First-principles data

crystal; case; theory; remark; result
amorphous Al2SiO5; reaction Si-O + H2O → Si-OH + H-O of one molecule with one Si-O bond, at one 1.61 Å bond picked as typical, with the attacked Si bonded to 4 O, and the leaving O to 2 Si at an angle of 144° to the bond; transition-state theory on r²SCAN+rVV10; "not checked against measurements; a learned potential made the glass; other bonds change too; may be several orders of magnitude too high; the search is unsure in glasses with a metal; the highest of 2 saddles; includes the molecule's move from another atom, where it may react more easily; a higher saddle may lie on the way; no tunnelling or back reaction"; log₁₀ k (k in s⁻¹, from the reactant complex, 25 °C) -29.8
hydrogenated amorphous silicon carbide (a-SiC:H, 42 at.% H, Si40C44H60 cell); reaction Si-CH3 + HF → Si-F + CH4 of one molecule with one Si-CH3 bond, one reaction site selected for a low transition state, bond length 1.85 Å, 4 C on the attacked Si, 3 H and 1 Si on the leaving C, angles to that bond at C of 105°, 111° and 116°; transition-state theory on r²SCAN+rVV10; "not checked against measurements; the glass is a bond-switching model; may be several orders of magnitude too high; no tunnelling or back reaction"; "log₁₀ k (k in s⁻¹, from the reactant complex, 25 °C) -13.7; lg r at 25 °C (reaction frequency r per bond in s⁻¹, gas uptake equilibrated at 1 bar) -13.7"
B out-diffusion at the Rh(111) surface; 1.8 boron atoms per square nanometer, reaching the best surface site from the best buried site no deeper than 2.15 Å; BEEF-vdW + harmonic transition-state theory on rescaled rev-vdW-DF2 geometries and vibrations; not checked against measurements; "log₁₀ rate constant (s⁻¹) at 200 °C -3.1; log₁₀ rate constant (s⁻¹) at 300 °C -0.2; log₁₀ rate constant (s⁻¹) at 400 °C 1.8"
F diffusion away from the bulk at the Si-terminated CoSi2(111) surface; 2.0 fluorine atoms per square nanometer, reaching the best surface site from the best buried site no deeper than 2.58 Å; r²SCAN+rVV10 + harmonic transition-state theory on rescaled rev-vdW-DF2 geometries and vibrations; "not checked against measurements; the thin clean slab is slightly more stable with its upper planes slid; the saddle leads to a state with a displaced host atom"; "log₁₀ rate constant (s⁻¹) at 200 °C 1.4; log₁₀ rate constant (s⁻¹) at 300 °C 3.4; log₁₀ rate constant (s⁻¹) at 400 °C 4.9"
outward diffusion of O at the Co/Si-terminated CoSi(100) surface; 1.3 O atoms/nm², from its most stable site up to 2.15 Å deep to that on the surface; r²SCAN+rVV10 + harmonic transition-state theory on rescaled rev-vdW-DF2 geometries and vibrations; "not checked against measurements; the slab may have a lower magnetic state"; "log₁₀ rate constant (s⁻¹) at 200 °C 8.9; log₁₀ rate constant (s⁻¹) at 300 °C 9.7; log₁₀ rate constant (s⁻¹) at 400 °C 10.2"
Si36O75H6 model of amorphous SiO2 with a 1:6 OH-to-Si ratio; reaction Si-OH + NH3 → Si-NH2 + H2O of one molecule with one Si-OH bond, at a 1.61 Å scissile bond chosen as representative, where the attacked silicon has 4 O ligands and the leaving oxygen binds 1 H and 1 Si at 125° to the bond; transition-state theory on r²SCAN+rVV10; "not checked against measurements; the glass is a bond-switching model; may be several orders of magnitude too high; no tunnelling or back reaction"; "log₁₀ k (k in s⁻¹, from the reactant complex, 25 °C) -8.1; lg r at 25 °C (reaction frequency r per bond in s⁻¹, gas uptake equilibrated at 1 bar) -15.3"
inward migration of atomic nitrogen at the (111) surface of copper; N areal density 2.0 nm⁻², from the energetically preferred site in the top 2.15 Å to that 2.15–4.3 Å below the surface; RPBE + harmonic transition-state theory on rescaled rev-vdW-DF2 geometries and vibrations; -; "log₁₀ rate constant (s⁻¹) at 200 °C -3.7; log₁₀ rate constant (s⁻¹) at 300 °C -0.8; log₁₀ rate constant (s⁻¹) at 400 °C 1.3"
gas-phase reaction SiH3OC(CF3)(CHC(CF3)(O)) → SiHOC(CF3)(CHC(CF3)(O)) + H2; -; transition-state theory on ωB97M-V with Lindemann falloff; this method missed its lab check on main-group rates; log10 of the first-order rate constant in s⁻¹ at 300 °C under 100 Pa of N2 -10.6
the gas-phase reaction SiI3OC(CH3)(CHC(CH3)(O)) → CH3CCC(CH3)O + SiI3OH; -; transition-state theory on PBE0-D3(BJ) with Lindemann falloff; the same calculation in ωB97M-V missed its lab check on main-group rates; log10 of the first-order rate constant in s⁻¹ at 300 °C under 100 Pa of N2 -14.0
hydrogenated a-SiCN containing 39 atom % H (Si36N22C28H54 supercell); reaction Si-N + H2S → Si-SH + H-N of one molecule with one Si-N bond, single reaction site chosen for low E_product, 1.79 Å bond, first shell of attacked Si: 4 N, of leaving N: 3 Si, θ at N = 112° and 127° relative to the bond; transition-state theory on r²SCAN+rVV10; "not checked against measurements; the glass is a bond-switching model; may be several orders of magnitude too high; no tunnelling or back reaction"; "log₁₀ k (k in s⁻¹, from the reactant complex, 25 °C) -62.7; lg r at 25 °C (reaction frequency r per bond in s⁻¹, gas uptake equilibrated at 1 bar) -63.4"
outward diffusion of H at the Ir(100) surface; 1.7 H atoms/nm², from its most stable site 2.15 to 4.3 Å deep to that up to 2.15 Å deep, no tunneling; rev-vdW-DF2 + harmonic transition-state theory; the real surface reconstructs, unlike this one; "log₁₀ rate constant (s⁻¹) at 200 °C 6.6; log₁₀ rate constant (s⁻¹) at 300 °C 7.6; log₁₀ rate constant (s⁻¹) at 400 °C 8.3"
hydrogenated a-SiCN containing 21 atom % H (Si46N32C26H28 supercell); reaction Si-C + NH3 → Si-NH2 + H-C of one molecule with one Si-C bond, at one 1.92 Å bond picked for a low transition state, with the attacked Si bonded to 1 H, 1 N and 2 C, and the leaving C to 1 H and 3 Si at angles of 97°, 112° and 133° to the bond; transition-state theory on r²SCAN+rVV10; "not checked against measurements; the glass is a bond-switching model; this glass's gap and easiest reactions may be those of defects; may be several orders of magnitude too high; no tunnelling or back reaction"; "log₁₀ k (k in s⁻¹, from the reactant complex, 25 °C) -5.0; lg r at 25 °C (reaction frequency r per bond in s⁻¹, gas uptake equilibrated at 1 bar) -6.8"